Crystal  System  Method  Remark  Result
the 180° domain wall on (100) in polar orthorhombic (Pca21) ZrO2  with the tetragonal pattern kept and the polar layers in register, strained across the polar axis by 0% along a and +1.5% along b  r²SCAN  not checked against measurements  domain wall energy per unit area 160.2 mJ/m²; energy barrier for collective wall migration by one step (O remains in its cation tetrahedron) 71.3 mJ/m²; change in polarization across the wall, with oxygen staying in its cation tetrahedron 97.7 μC/cm2
diamond cubic silicon  Zn on a lattice site complexed with Zn on a lattice site, charge 0, spin 1, about D3d symmetry, nucleus: Si with 4 Si at 2.35 to 2.36 Å, 3.8 Å from the atom with the most spin, mean of 12 alike  HSE  the ground state is unsure; probably depends on the cell's size; the isotropic part lacks core polarization  ²⁹Si isotropic hf coupling (A_xx + A_yy + A_zz)/3 -1.98 MHz; anisotropic ²⁹Si hyperfine constant b (A∥ = a + 2b) -1.44 MHz
V_O in a-In-Ga-Zn-O (In:Ga:Zn = 10:1:1)  -  HSE06 (relaxed in HSE06)  a learned potential made the glass; not checked against measurements  standard deviation among sites of the lowest single-hop migration barrier of the vacancy, charge state +2 0.26 eV
clean Cu(111) surface  reaction acetone → C3H5O* + H* (by C-H scission), supercell area of 0.88 nm²  RPBE//r2SCAN+rVV10  not checked against measurements  ΔE_r for forming the adsorbed products from the non-interacting reactants, with the surface annealed 1.18 eV